| formula | space group | case | theory | remark | electron effective mass m* [m₀] | experiment |
|---|---|---|---|---|---|---|
| Ta2ScLuO8 | P2, #3 | - | mBJ | - | 2.04 | - |
| ordered Mg0.5Zn0.5Sc2Se4 | F-43m, #216 | -3% biaxial strain in the (001) plane | PBEsol | - | 0.25 | - |
| InAl3O6 | R-3 | - | PBEsol | - | 0.36 | - |
| ZnSnO2 | P4mm, #99 | - | r2SCAN+D3(BJ) | - | 0.52 | - |
| ordered Mg0.75Cd0.25Ge0.5Si0.5N2 | P1, #1 | on the lattice of Mg3ZnGe2Si2N8 | PBE | - | 0.28 | - |
| Ta2O5 | Pmm2 | -1% uniaxial strain along [100] | PBEsol | - | 0.55 | - |
| ordered AlSe0.5S0.5 | - | ultrathin sheet, on the lattice of Ga2SeS | PBE | - | 0.50 | - |
| cubic CsSnBr3 | Pm-3m | +1% biaxial strain in the (110) plane | optB86b-vdW | doubtful: the result may have an error that comes from the set-up or the analysis | 0.14 | - |
| ordered WSe0.5Te1.5 | P-3m1, #164 | P-3m1 order with 20% unlike pairs | optB88-vdW | - | 0.55 | - |
| Pb3S2Se | P-3m1, #164 | - | AM05 | doubtful | 0.14 | - |
| SnZnLi2S4 | I-42m, #121 | - | PBE | - | 0.27 | - |
| GaAl2As3 | Imm2 | -2.4% uniaxial strain along [100] | optB88-vdW | - | 0.09 | - |
| CrCl2 (chromium(II) chloride) | Pnn2, #34 | -1.6% biaxial strain in the (001) plane | PBEsol | doubtful | 1.63 | - |
| Mg2C (dimagnesium carbide) | Fm-3m, #225 | -3.6% uniaxial strain along [001], other dimensions held | LDA | - | 0.27 | - |
| In3PAs2 | I-4m2 | - | mBJ | - | 0.05 | - |
| B2 cesium iodide | - | - | PBE | - | 0.29 | electron mass = 0.96 m_e (CsCl type, polaron mass) |
| Pb2ZrTiO6 | R3m | +1.6% biaxial strain in the (0001) plane | LDA | doubtful | 1.37 | - |
| tetragonal PbTiO3 | P4mm | -1.5% uniaxial strain along [001] | GLLB-SC | doubtful | 1.01 | - |
| ordered Sc0.25In0.75N | Cm, #8 | +2.4% biaxial strain in the (001) plane | r2SCAN | - | 0.14 | - |
| ordered In0.25Ga0.75Se0.75S0.25 | P3m1, #156 | +1% uniaxial strain along [0001] | PBE+D3(BJ) | - | 0.12 | - |
| AlB3N4 | Imm2, #44 | at 2 GPa | PBE+D3(BJ) | - | 0.55 | - |
| ordered LiGa0.5Al0.5O2 | C2/m, #12 | -3% biaxial strain in the (010) plane | PBEsol | - | 0.50 | - |
| TaLi2SbO6 | R3, #146 | - | TPSS | - | 0.70 | - |
| TiSiO4 (titanium orthosilicate) | P2, #3 | +3% biaxial strain in the (100) plane, other dimensions held | PBEsol | doubtful | 5.66 | - |